Simulation summary

The (110) surface plane of cubic MgY3O (Pm-3m) was studied in r²SCAN+rVV10, where its work function equals 3.3 eV.